{"compound": "Ru(0001) (clean surface)", "system": "N atom (bonded to Ru of the surface) of reacted NF3 (split into N (on Ru) and 3 × F (on Ru)), at a coverage of 0.99/nm²", "method": "r²SCAN ΔSCF on r²SCAN+rVV10 geometries", "remark": "its lab check passed, but had no case like this; other products may be lower", "N 1s core-level binding energy relative to EF (calibrated against one experimental peak) [eV]": 396.86}
{"compound": "2H-MoS2", "space_group": "P6_3/mmc, hexagonal", "system": "Ga_Mo, growth conditions chosen to minimise the dopant's formation energy, chemical potentials of -2.04 eV (Ga) and -2.97 eV (Mo) referenced to the elements", "method": "r²SCAN+rVV10 with HSE06 band edges", "remark": "not checked against measurements", "defect formation energy at the valence band maximum (q = +1) [eV]": 4.14, "defect formation energy at the valence band maximum (q = 0) [eV]": 3.80, "defect formation energy at the valence band maximum (q = -1) [eV]": 4.28, "midgap formation energy [eV]": 3.54}
{"compound": "a free-standing (001) film of 6 cation layers cut from tetragonal (P42/nmc) ZrO2", "system": "indexed on a 3.6 × 3.6 × 5.2 Å cell, with 4 H2O taken up on each face per 26 Å² cell", "method": "one-shot HSE06 on r²SCAN+rVV10 orbitals and geometries", "remark": "not checked against measurements; it may have no barrier to the lower form; only metastable", "relative energy (references: bulk monoclinic P21/c and free H2O, 0 K) [meV per cation]": -31.2}
{"compound": "glassy GeS2", "system": "reaction Ge-S + HF → Ge-F + H-S of one molecule with one Ge-S bond, for one representative 2.26 Å Ge–S bond, attacked Ge coordinated by 4 S, leaving S by 2 Ge, Ge–S–Ge angle 82°", "method": "r²SCAN+rVV10", "remark": "barely checked against measurements; a learned potential made the glass; probably about 0.2 eV too low, to judge by coupled cluster on molecules", "ΔE‡ (relative to the separated gas molecule and glass) [eV]": 0.98, "energy barrier relative to the most stable pre-reaction complex at the bond [eV]": 0.99}